Within ωB97M-V//r2SCAN+rVV10, the etch step (*Si)2(*SiH)Si(OH) + HF(g) → (*Si)(*SiH)SiF(OH) + *SiH (HF breaking the Si-Si back bond) on Si(100)-(2×1) bearing one H and one OH per dimer, with the OH groups lined up along one side of the row (cell area 1.18 nm²) (remark: not checked against measurements) is found to have an adsorption energy before reaction (negative if bound) of -0.67 eV, a reaction energy (from the separated reactants to the product) of -0.93 eV and a reaction energy (from the separated reactants to the product, at the best site found) of -1.01 eV. Within ωB97M-V//r2SCAN+rVV10, the reaction O-SiH2I* + O3 → O-SiHI(OOOH)* (oxidant's insertion; following O-H* + SiH2I2 → O-SiH2I* + HI; the grafted Si is bonded to one O of the surface) on α-cristobalite SiO2(101) with 4.9 single silanols per nm² (1.63 nm² cell) (remark: not checked against measurements) is found to have an adsorption energy before reaction (negative if bound) of -0.08 eV and a reaction energy (from the separated reactants to the product) of -4.02 eV.